formula, space group, case, theory, remark, result, observed
wurtzite cadmium telluride(10-10) surface, P6_3mc, 4.0 Å film, GGA-PBE, doubtful: it includes the strain energy of another functional's geometry, E_surf 0.22 J/m^2, -
orthorhombic lanthanum orthoantimonate(001) surface, Pbcn, 7.7 Å film, PBE0@PBE, -, ionisation energy 7.97 eV, -
LiZn, Pm-3m, -, GGA-PBE, doubtful: it includes the strain energy of another functional's geometry, enthalpy of formation -0.15 eV per atom, -
3C-aluminum nitride, -, -, GGA-PBE, -, cell parameter a 4.401 Å; theoretical density 3.194 g/cm³; average nearest-neighbour interatomic distance 1.906 Å; mean separation ⟨d⟩ between aluminum and its 4 closest neighbors 1.906 Å, "a = 4.38 Å (zincblende, metastable polytype); AlN (P63mc): density 3.3 g/cm³ (ceramic, 99% purity)"
rhombohedral GaAlPSb, R3m, "germanium substituting for aluminum (GeAl), 1 in 7", GGA-PBEsol, doubtful, N(E) within ~0.4 eV of E_F 0.140 states/eV per atom, -
B2 iron monoaluminide(110) surface, -, 6.2 Å film, r²SCAN, -, net magnetization 1.12 μB per atom, -
monoclinic indium monoselenide, -, "nanosheet, 2 layers", SevenNet-0+D3(BJ) (machine-learned potential), -, cleaving energy 0.45 J/m^2, -
LiI, Fm-3m, "(110) surface, 10.5 Å film", GGA-PBEsol, -, average nearest-neighbour interatomic distance 2.834 Å; geometric slab thickness excluding atomic radii 8.483 Å; shortest interatomic contact 2.748 Å, -